Computed values

beta-MgAgSb (space group P4/nmm) was studied in r2SCAN+rVV10, where its average DOS within approximately ±0.2 eV of the Fermi level equals 0.108 states/eV per atom.